Calculated properties

According to r²SCAN, orthorhombic Sm2Al3Ge4 in Cmce has a R(450 nm) of 61 %, a R(550 nm) of 63 %, a R(633 nm) of 62 % and a R(650 nm) of 62 %.
According to r²SCAN, tetragonal BaRu4Sn6 in I-42m has a Ba 5d PDOS at E_F (states/eV/Ba atom) of 0.32, a Ru 4d PDOS at E_F (states/eV/Ru atom) of 0.86, a Sn 5s PDOS at E_F (states/eV/Sn atom) of 0.021 and a Sn 5p PDOS at E_F (states/eV/Sn atom) of 0.28.
According to r²SCAN, Y6GaAl5 in Cmmm has an absorptive part of the interband relative permittivity at 0.5 eV of 3.4, an absorptive part of the interband relative permittivity at 0.75 eV of 8.9, an absorptive part of the interband relative permittivity at 1 eV of 14, an absorptive part of the interband relative permittivity at 1.25 eV of 30, an absorptive part of the interband relative permittivity at 1.5 eV of 43 and an absorptive part of the interband relative permittivity at 2 eV of 31.
At the r²SCAN level, cubic ScTiNi4 in F-43m shows a bare conduction-electron plasma energy E_p of 3.30 eV, a ħω of the lowest plasmon of 9.76 eV, a plasmonic quality factor −ε_1/ε_2 at 633 nm of 0.92, a percentage of solar radiation absorbed by an opaque slab of 32 %, a T_lum (film thickness 10 nm) of 22 % and an average imaginary part of the interband relative permittivity (800–2500 nm) of 62.
According to r2SCAN + spin-orbit coupling, monoclinic CH7N7O4 in Pc has a valence-band spin splitting of 0.00 meV and a CB spin splitting of 0.00 meV.
At the r²SCAN level, tetragonal Fe6Ga2C in P4/mmm shows a magnetization M of 0.61 μ_B/atom.
At the r²SCAN level, orthorhombic YZrGe4 in Amm2 shows an average net Bader charge per Y atom of 1.62 e, an average net Bader charge per Zr atom of 1.50 e and an average net Bader charge per Ge atom of -0.78 e.
According to r2SCAN+rVV10, trigonal TlCaScCl6 in P-31c has an electric field gradient V_zz at Sc of -0.29 ×10²¹ V/m², a Sc quadrupolar asymmetry parameter η_Q of 0.00, a magnitude of e²qQ/h at the Sc site of 1.52 MHz, a highest NQR transition frequency for Sc of 0.326 MHz, an electric field gradient V_zz at Cl of 4.64 ×10²¹ V/m² and a Cl quadrupolar asymmetry parameter η_Q of 0.82.
At the r²SCAN level, monoclinic Sc2Hf2N3 in C2/m shows a nearest-neighbour Hf–N distance of 2.19 angstrom and a nearest-neighbour Sc–N distance of 2.21 angstrom.
At the r2SCAN+rVV10 shifted to the HSE06 gap level, BBr3 in P63/m shows an ordinary refractive index at 589 nm of 1.92 and a n (E ∥ c, λ = 589 nm) of 1.64.
At the r²SCAN level, orthorhombic Ca3Ag6Ga5 in Pmmn shows a DOS at the Fermi level of 0.36 per eV per atom.
According to r²SCAN, cubic MgPd7 in Fm-3m has a mean Mg Bader volume of 5.3 Å³ and a mean Pd Bader volume of 16.4 Å³.